| Crystal | Symmetry | Method | Remark | Result |
|---|---|---|---|---|
| FeOsO4 | P2_1/c | r²SCAN+U | - | largest site-resolved magnetic moment 3.93 Bohr magnetons; saturation magnetisation μ_0M_s 0.00 T; lowest energy among non-FM spin configurations, referenced to FM -69.8 meV per magnetic atom |
| Mg7Ni3O9 | P2/m | DFT (r2SCAN) | - | largest site-resolved magnetic moment 1.44 Bohr magnetons; saturation magnetisation μ_0M_s 0.00 T; unsigned degree of spin polarisation at E_F 0.0 %; lowest energy among non-FM spin configurations, referenced to FM -62 meV per magnetic atom |
| Cs2CoGaO4 | P1 | r²SCAN+rVV10 | - | largest site-resolved magnetic moment 2.56 Bohr magnetons; saturation magnetisation μ_0M_s 0.00 T; lowest energy among non-FM spin configurations, referenced to FM -202 meV per magnetic atom |
| cobalt dioxide | Pnnm | r²SCAN+U | - | largest site-resolved magnetic moment 0.36 Bohr magnetons; saturation magnetisation μ_0M_s 0.47 T; unsigned degree of spin polarisation at E_F 100 %; lowest energy among non-FM spin configurations, referenced to FM 27 meV per magnetic atom |
| SrNp3As3 | R3c | DFT-PBE | - | largest site-resolved magnetic moment 3.84 Bohr magnetons; saturation magnetisation μ_0M_s 0.93 T; unsigned degree of spin polarisation at E_F 100 %; lowest energy among non-FM spin configurations, referenced to FM 159 meV per magnetic atom |
| CaMn2As2 | P-3m1 | DFT (r2SCAN) | - | largest site-resolved magnetic moment 4.05 Bohr magnetons; saturation magnetisation μ_0M_s 0.00 T; lowest energy among non-FM spin configurations, referenced to FM -329 meV per magnetic atom |
| Ti2CoB2 | Cmmm | DFT (r2SCAN) | - | largest site-resolved magnetic moment 1.36 Bohr magnetons; saturation magnetisation μ_0M_s 0.24 T; unsigned degree of spin polarisation at E_F 52 %; lowest energy among non-FM spin configurations, referenced to FM 11 meV per magnetic atom |
| Li2Co3O5 | P-1 | r²SCAN+U | the magnetic order is undecided | largest site-resolved magnetic moment 0.92 Bohr magnetons; saturation magnetisation μ_0M_s 0.14 T; lowest energy among non-FM spin configurations, referenced to FM 0.0 meV per magnetic atom |